First-principles data

When a loss peak (mostly the antisymmetric N-C stretch of CH2 bonded to C and N) in the infrared difference spectrum (after less before, reacting groups only, field normal to the surface, 20 cm-1 line width) of the step O-H* + O-SiH2(NEt2)* → (O)2SiH2* + HNEt2 (earlier: SiH2(NEt2)2 binds at O-H and loses NEt2 as HNEt2) on amorphous InGaZnO4 with a surface OH density of 6.9 nm⁻² (lateral cell size 1.2 nm²) is calculated with r2SCAN+rVV10 (remark: not checked against measurements; one small patch, and a learned potential made the glass; the product may have lower forms), the integrated IR intensity of a single line as high as the loss peak, per cell is 16 km/mol.
We ran transition-state theory on rev-vdW-DF2//r2SCAN+rVV10 on the reaction Ga(C2H5)3(g) → Ga(C2H5)2* + C2H5* (dissociative adsorption) at two atoms of one trimer (bare As and bare As) on bare GaAs(111)B-(2×2) (1.66 nm² slab cell) (remark: r2SCAN+rVV10 missed its lab check on barriers) and found that its log10 of the rate constant in s⁻¹ from the adsorbed state at 400 °C is 3.4, its log10 of the rate constant in s⁻¹ from the adsorbed state at 550 °C is 5.1 and its log10 of the rate constant in s⁻¹ from the adsorbed state at 700 °C is 6.2.
When the Y_Hf-Ti_Hf complex in hafnium zirconate (HfZrO4) in Pc (polar orthorhombic phase, Hf and Zr in alternate (001) planes, charge 0, spin 1/2, about C1 symmetry, nucleus: Y with 7 O at 2.14 to 2.55 Å, part of the defect, 4.67 Å from the atom with the most spin) is calculated with DD-PBE0 on HSE06 geometries (remark: hardly checked against measurements for such a metal; a lower, rearranged state exists; the isotropic part lacks core polarization), the A_iso(⁸⁹Y) is -1.49 MHz and the ⁸⁹Y dipolar hyperfine coupling constant T (A∥ = A_iso + 2T) is -0.96 MHz.
We ran r²SCAN on Pd_C in titanium(IV) carbide (TiC) in Fm-3m (remark: not checked against measurements) and found that its solution energy of Pd relative to bulk Pd and diamond is 4.47 eV.
When a freestanding [001]-oriented nanowire, 0.82 nm in diameter, of titanium monosilicide (TiSi) in Pnma (wire stoichiometry Ti9Si9, 18 atoms in the 1D unit cell) is calculated with RPBE on rescaled r2SCAN geometries, the minimum atomic magnetic moment m_min (negative when opposite to the largest moment) is -0.16 Bohr magnetons and the summed site magnetic moments Σm_i per 18-atom cell is 0.34 Bohr magnetons.
We ran PBEsol ΔSCF on r2SCAN+rVV10 geometries on a Ti atom (bonded to 4 O, and to N of the surface) of intact adsorbed Ti(OiPr)4 on bare (0001) β-Si3N4 (at a coverage of 0.67/nm²) (remark: its lab check passed, but had no case like this; the surface is metastable, as it has a lower form; its calibration, in a metal, may not carry over; less sure, as electrons probably drifted into a level that the hole pulls down; less sure for a transition metal in a compound) and found that its binding energy E_b of the titanium 2p3/2 level with respect to the vacuum level of the surface without adsorbates (calibrated to one measured line) is 462.76 eV.
We ran HSE06 on the La_Zr-Ga_Zr complex in monoclinic zirconium(IV) oxide in P21/c (charge -1, spin 1/2, about C1 symmetry, nucleus: Zr with 7 O at 2.03 to 2.37 Å, 2.14 Å from the atom with the most spin) (remark: this charge is never the stable one; the isotropic part is numerically unsure by about 3 MHz; the isotropic part lacks core polarization) and found that its smallest-magnitude principal value of the ⁹¹Zr hyperfine tensor is 13.0 MHz, its intermediate-magnitude principal value of the ⁹¹Zr hyperfine tensor is 14.5 MHz and its ⁹¹Zr hyperfine interaction tensor eigenvalue of greatest magnitude is 15.5 MHz.
When zincblende Zn0.67Mg0.33O with 2.08% Si and 2.08% charge-compensating vacancies on the cation sublattice (zero external stress, random alloy modelled by one Zn30Mg16SiO48 SQS) is calculated with HSE06 on r2SCAN+rVV10 geometries (remark: this method missed its lab check), the computed band gap E_g (counting any defect levels) is 2.76 eV.
We ran collision-limit rate theory on ωB97M-V//ωB97X-D3(BJ) on the gas-phase protolysis NiCl2 + CH3SH → Ni(CH3S)Cl + HCl (remark: this method missed its lab check on rates; no saddle was found, and the real rate may be far lower) and found that its log10 of an upper bound on the high-pressure-limit rate coefficient in cm³ molecule⁻¹ s⁻¹ at 100 °C is -14.2, its log10 of an upper bound on the high-pressure-limit rate coefficient in cm³ molecule⁻¹ s⁻¹ at 200 °C is -13.1, its log10 of an upper bound on the high-pressure-limit rate coefficient in cm³ molecule⁻¹ s⁻¹ at 300 °C is -12.3 and its log10 of an upper bound on the high-pressure-limit rate coefficient in cm³ molecule⁻¹ s⁻¹ at 400 °C is -11.8.
We ran HSE06 on Fe_Li in rhombohedral lithium metaniobate in R3c (each chemical potential set to the energy per atom of the pure element) (remark: an unsure finite-size correction; a hybrid suits this metal reservoir poorly; not checked against measurements) and found that its charge-state +7 formation energy (E_F at the VB maximum) is -9.07 eV.
We ran TASK on r2SCAN geometries on the P-4m2 phase of Si3Ge in which thallium substitutes for 4.17% of the silicon atoms (1.5×10²¹ dopants per cm³) (ordered alloy, periodic neutral dopants, 2Si+2Ge neighbor site, undoped r2SCAN lattice parameters, site sym. mm2, w/o SOC) (remark: not checked against measurements; another form is close in energy, and other methods may prefer it) and found that its depth of the Fermi level below the VBM (pristine host, same hole density, compensating jellium) is 0.478 eV.
When a C atom (in C7H9; bonded to H and 2 C, and to Ir of the surface; C-C 1.49 to 1.50 Å, C-surface Ir 2.12 Å) of the adsorbed product of the step Ru(EtCp)2 → Ru(EtCp)* + EtCp* on bare Ir(111) (coverage 0.98 per nm²) is calculated with r2SCAN ΔSCF on r2SCAN+rVV10 geometries (remark: not checked against measurements; the product may have lower forms), the core-level C 1s binding-energy shift (relative to C bonded to H, 2 C and Ru in gaseous Ru(EtCp)2, the lower in binding energy of 2 such, after adding the adsorbate-free surface's work function) is -0.34 eV, the initial-state part of the C 1s shift (relative to C bonded to H, 2 C and Ru in gaseous Ru(EtCp)2, the lower in binding energy of 2 such, after adding the adsorbate-free surface's work function) is 1.94 eV and the final-state (screening) part of the C 1s shift (relative to C bonded to H, 2 C and Ru in gaseous Ru(EtCp)2, the lower in binding energy of 2 such, after adding the adsorbate-free surface's work function) is -2.28 eV.
We ran RPBE//rev-vdW-DF2 on the reaction H2O2* → 2 OH* on Rh(111) precovered with 1.3 hfac per nm² (1.57 nm² cell, hfac: hexafluoroacetylacetonate) (remark: any barrier to entering the layer is left out; the saddle is mainly another motion than the bond's breaking) and found that its transition-state energy relative to the gas-phase reactant is -0.20 eV.
When Ru_C in carbon (C) in Fd-3m (charge -1, spin 1/2, about C3v symmetry, nucleus: C with 4 C at 1.52 to 1.55 Å, 3.8 Å from the atom with the most spin, mean of 3 alike) is calculated with r2SCAN on HSE06 geometries (remark: in a test radical the isotropic part was over 25% off the all-electron value), the carbon-13 contact hyperfine coupling is 50.2 MHz and the axial component b of the carbon-13 hyperfine tensor (A∥ = a + 2b) is 2.18 MHz.
We ran HSE06 on Gd_Al in zinc-blende aluminum monophosphide in F-43m (remark: a charge may not be stable) and found that its zero-phonon line for electron capture in charge state +1 is 2.05 eV, its reorganization energy for electron capture by the q = +1 defect is 0.47 eV, its average phonon energy ⟨ħω⟩ for electron trapping at a defect of charge +1 is 30 meV, its classical electron capture barrier ΔE_b (initial charge +1) is 1.34 eV, its PL peak position for radiative electron capture by the +1 charge state is 1.58 eV and its emission FWHM at 300 K for electron capture in charge state +1 is 0.39 eV.
When the band of the O-H stretch of OH bonded to two Al (2 modes per cell) at the reacting site after the step O-H* + O-SiMe2(NMe2)* → (O)2SiMe2* + HNMe2 (earlier: SiMe2(NMe2)2 binds at O-H and loses NMe2 as HNMe2) on hydroxylated α-Al2O3(0001) surface with 15.3 bridging OH groups per nm² (lateral cell size 1.4 nm²) is calculated with GGA-PBEsol (remark: not checked against measurements; the product may have lower forms), the infrared intensity per cell for polarization perpendicular to the surface is 20 km/mol.